At the PBEsol on HSE06 geometries level, Re on Ga's site in wurtzite GaN (space group P63mc) (charge +3, spin 1/2, about Cs symmetry, nucleus: Ga with 4 N at 1.91 to 2.05 Å, 3.28 Å from the atom with the most spin, mean of 4 alike) shows a ⁶⁹Ga quadrupole coupling constant of 37.8 MHz and a spin-up minus spin-down electron count in the atom's Voronoi cell of 0.013 electrons.